First-principles data

Crystal, Symmetry, Theory, Result
LaNi6As4, P-6m2, r2SCAN meta-GGA, main component Vzz of the EFG tensor at La -6.64 ×10²¹ V/m²; electric field gradient asymmetry η at the lanthanum nucleus 0.00; size of the La NMR quadrupolar coupling CQ 33.1 MHz; highest pure quadrupole resonance frequency of lanthanum 7.09 MHz
TiRhIr6, Fm-3m, r2SCAN meta-GGA, main component Vzz of the EFG tensor at Ti 0.00 ×10²¹ V/m²; main component Vzz of the EFG tensor at Rh 0.00 ×10²¹ V/m²